Computed values

dried amorphous SiO2, with strained, exposed Si and 1.4 free OH per nm², C atom (in C3H7O; bonded to 3 H and C; one of 2 alike) of reacted iPrOH (split into C3H7O (on Si) and H (on O)), coverage 0.69 per nm² by r2SCAN ΔSCF on r2SCAN+rVV10 geometries (remark: not checked against measurements; one small patch, and a learned potential made the glass; the surface is metastable, as it has a lower form; other products may be lower) => core-level C 1s binding-energy shift (relative to C bonded to 3 H and C in gaseous iPrOH) -0.35 eV, initial-state part of the C 1s shift (relative to C bonded to 3 H and C in gaseous iPrOH) 0.45 eV, final-state (screening) part of the C 1s shift (relative to C bonded to 3 H and C in gaseous iPrOH) -0.80 eV